Computed values

Calculations on the orthorhombic Ba2PdGeSi2 (111) surface [Pmm2] (sites: 2) with RPA, on RPBE's structures yield a CO adsorption energy (RPA) of -0.71 eV.

Calculations on orthorhombic AlN [Pbca] with r2SCAN yield a shear modulus of 112 GPa and a tensile modulus of 283 GPa. When AlN (P63mc) is measured, the shear modulus is 130.8 GPa. When AlN (hexagonal, P63mc) is measured, the Young's modulus is 330 GPa.

Calculations on the cubic ordered ScHf0.75Zr0.25Fe4 (111) surface [P-43m] with r2SCAN yield a γ_surf of 2.29 J m⁻².

Calculations on cubic NiRu8Zn7Sb8 [Fm-3m] with r²SCAN+rVV10 yield a bulk elastic modulus of 136 GPa.

With r²SCAN+rVV10, we obtain for tetragonal KLiO [P4/nmm] a formation energy from the elements of -1.60 eV atom⁻¹.

Calculations on the orthorhombic VNiPt2 (121) surface [Pmmn] (no spin) with r2SCAN yield a γ_surf of 2.37 J m⁻².

Calculations on hexagonal HfTiTaC2N [P63mc] with r2SCAN yield a formation energy from the elements of -1.26 eV atom⁻¹.

With r2SCAN, we obtain for the monoclinic CaMgSi2N4 (010) surface [Pc] a r²SCAN adsorption energy E_ads of molecularly adsorbed CH4 of -0.17 eV.